Computed values

HSE06 hybrid DFT predicts that Ag on Zr's site in monoclinic ZrO2 (P21/c) (charge +2, spin 1/2, about C1 symmetry, nucleus: Ag with 6 O at 1.96 to 2.10 Å, part of the defect, 2.87 Å from the atom with the most spin) (remark: a lower, rearranged state exists) has a spin density integrated over the atom's Voronoi cell of -0.003 electrons and a spin-up minus spin-down p occupation in the atom's PAW sphere of -0.001 electrons. PBEsol on HSE06 geometries predicts that Os_Al in α-Al2O3 (charge 0, spin 1/2, about C3 symmetry, nucleus: Os with 6 O at 2.02 to 2.04 Å, part of the defect and with the most spin) has a spin density integrated over the atom's Voronoi cell of 0.731 electrons. r²SCAN on HSE06 geometries gives La on Hf's site next to Ta on Hf's site in monoclinic HfO2 (P21/c) (charge +1, spin 1/2, about C1 symmetry, nucleus: Ta with 7 O at 1.89 to 2.23 Å, part of the defect, 3.91 Å from the atom with the most spin) a spin density integrated over the atom's Voronoi cell of 0.000 electrons. r²SCAN on HSE06 geometries gives the Ca_Y-Zr_Y complex in cubic Y2O3 (charge -1, spin 1/2, on the Y site with 6 O at a mean 2.28 Å and the Y site with 6 O at a mean 2.28 Å, about C1 symmetry, nucleus: Zr with 6 O at 2.14 to 2.29 Å, part of the defect and with the most spin) a spin density integrated over the atom's Voronoi cell of 0.228 electrons.